{"formula": "NbMo2Se4Te2", "case": "point defect Cr_Mo (next to 6 Se) in a sheet, 1 in 6", "xc": "N12", "remark": "doubtful: the cells may differ in a second way, such as a distortion that only some of them made, so their differences needn't come from the stated change", "electronic DOS in a window of about ±0.4 eV centered on the Fermi energy [states/eV per atom]": 0.548}